DFT results

Task: estimate the HSE06@PBE result for the (110) surface of rock-salt SrS in Fm-3m (12.7 Å film).
Answer: electron affinity (EA) 1.70 eV